{"formula": "gaseous CrO2Cl2⁻", "case": "doublet, anion of: dichlorodioxochromium", "xc": "ωB97X-D3(BJ)", "Hirshfeld charge on the Cr atom [e]": 0.53, "Hirshfeld charge on each O atom [e]": -0.40, "Hirshfeld charge on each Cl atom [e]": -0.36, "Hirshfeld spin population on the Cr atom": 1.01, "Hirshfeld spin population on each O atom": -0.05, "Hirshfeld spin population on each Cl atom": 0.04}
{"formula": "gaseous CrO2Cl2", "case": "name: dichlorodioxochromium", "xc": "ωB97X-D3(BJ)", "Hirshfeld charge on the Cr atom [e]": 0.70, "Hirshfeld charge on each O atom [e]": -0.23, "Hirshfeld charge on each Cl atom [e]": -0.12}
{"formula": "gaseous CrMe", "case": "name: methylchromium", "xc": "ωB97X-D3(BJ)", "Hirshfeld charge on the Cr atom [e]": 0.29, "Hirshfeld charge on the methyl ligand [e]": -0.29, "Hirshfeld spin population on the Cr atom": 4.98, "Hirshfeld spin population on the methyl ligand": 0.02}
{"formula": "gaseous CrO2Br2⁺", "case": "doublet, rearranged, cation of: dibromodioxochromium", "xc": "ωB97X-D3(BJ)", "Hirshfeld charge on the Cr atom [e]": 0.76, "least positive Hirshfeld charge on one O atom [e]": -0.18, "most positive Hirshfeld charge on one O atom [e]": -0.13, "least positive Hirshfeld charge on one Br atom [e]": 0.11, "most positive Hirshfeld charge on one Br atom [e]": 0.44, "Hirshfeld spin population on the Cr atom": 1.23}
{"formula": "gaseous Cr(PF3)", "case": "name: (trifluorophosphine)chromium", "xc": "ωB97X-D3(BJ)", "Hirshfeld charge on the Cr atom [e]": -0.07, "Hirshfeld charge on the trifluorophosphine ligand [e]": 0.07, "Hirshfeld spin population on the Cr atom": 5.75, "Hirshfeld spin population on the trifluorophosphine ligand": 0.24}
{"formula": "gaseous CrI2⁻", "case": "sextet, anion of: chromium diiodide", "xc": "ωB97X-D3(BJ)", "Hirshfeld charge on the Cr atom [e]": 0.01, "Hirshfeld charge on each I atom [e]": -0.51, "Hirshfeld spin population on the Cr atom": 4.77, "Hirshfeld spin population on each I atom": 0.11}